DFT results

(101)-oriented α-cristobalite SiO2 with a single-silanol surface concentration of 4.9 × 10¹⁴ cm⁻², C atom (in C6H19HfN4; bonded to 2 H, N and C; one of 2 alike) of the adsorbed product of the step O-Hf(NEtMe)3* + N2H4 → O-Hf(NEtMe)2(NHNH2)* + HNEtMe (earlier: Hf(NEtMe)4 binds at O-H and loses NEtMe as HNEtMe), surface coverage 0.61 nm⁻²; r2SCAN on r2SCAN+rVV10 geometries (remark: the product may have lower forms); Bader effective charge of carbon in the ground state: 0.41 e; Bader charge of C with the core hole (hole charge included): -0.74 e; increase in the adsorbate's Bader electron population with the core hole (an overestimate of the charge transfer): 0.08; max–min spread in initial-state C 1s chemical shifts among like atoms: 0.07 eV
hydroxylated monoclinic HfO2(-111), with 2.3 terminal OH and 2.3 bridging OH per nm², C atom (bonded to 2 H and 2 C; C-C 1.53 to 1.54 Å) of intact adsorbed BuPO3H2, coverage 0.76 per nm²; r2SCAN on r2SCAN+rVV10 geometries (remark: at best metastable, as a reacted form is lower); Bader effective charge of carbon in the ground state: 0.03 e; Bader charge of C with the core hole (hole charge included): -1.03 e; increase in the adsorbate's Bader electron population with the core hole (an overestimate of the charge transfer): 0.09